DFT results

Task: estimate the HSE06 ΔSCF on r²SCAN+rVV10 geometries result for a surface Si atom (bonded to 2 Cl, and to 2 F of the adsorbate; 2.4 Å above the adsorbate-free surface's top heavy atom) beside reacted ClF3 (split into Cl (on Si), 2 × F (on Si) and Cl2FSi (with Cl2Si from the slab, with no bond to the surface)) on Cl-capped Si(111) with Cl bonded 1:1 to the top-layer Si atoms (adsorbate coverage of 0.87 per nm²) (remark: other products may be lower).
Answer: Si 2p3/2 binding energy (referenced to the vacuum level of the adsorbate-free surface, calibrated to one measured line) 109.91 eV and ΔE_B(Si 2p3/2) relative to the substrate line 4.69 eV

Q: What does HSE06 ΔSCF on r²SCAN+rVV10 geometries give for a surface Si atom (bonded to 4 O, and to O of the adsorbate; 1.3 Å below the adsorbate-free surface's top heavy atom) beside intact adsorbed Hf(OMe)4 on amorphous SiO2 with 4.1 F per nm² (coverage 0.69 per nm²) (remark: its lab check passed, but had no case like this; one small patch, and a learned potential made the glass; the surface is metastable, as it has a lower form; at best metastable, as a reacted form is lower)?
A: The Si 2p3/2 binding energy (referenced to the vacuum level of the adsorbate-free surface, calibrated to one measured line) is 109.60 eV and the ΔE_B(Si 2p3/2) relative to the substrate line is 0.03 eV.

Task: estimate the r²SCAN ΔSCF on r²SCAN+rVV10 geometries result for a Si atom (bonded to 4 Cl, and to 2 N of the surface) of intact adsorbed SiCl4 on β-Si3N4(10-10) with 4.5 NH2 and 4.5 NH per nm² (coverage 0.76 per nm²) (remark: its lab check passed, but had no case like this).
Answer: Si 2p3/2 binding energy (referenced to the vacuum level of the adsorbate-free surface, calibrated to one measured line) 106.88 eV, ΔE_B(Si 2p3/2) relative to the substrate line 1.32 eV, initial-state contribution to the Si 2p3/2 core-level shift relative to the substrate peak 1.51 eV and final-state component of the Si 2p3/2 CLS (referenced to the substrate line) -0.19 eV

Task: estimate the PBEsol ΔSCF on r²SCAN+rVV10 geometries result for a surface Si atom (bonded to Si and 2 Ge, and to Cl of the adsorbate; 0.5 Å below the adsorbate-free surface's top heavy atom) beside reacted Si2Cl6 (split into Cl5Si2 (on Ge) and Cl (on Si)) on Si0.5Ge0.5(100)-p(2×2) (clean, asymmetric-dimer model) (adsorbate coverage of 0.82 per nm²) (remark: its lab check passed, but had no case like this; one random arrangement of the alloy; other products may be lower).
Answer: Si 2p3/2 binding energy (referenced to the vacuum level of the adsorbate-free surface, calibrated to one measured line) 105.06 eV and ΔE_B(Si 2p3/2) relative to the substrate line 0.76 eV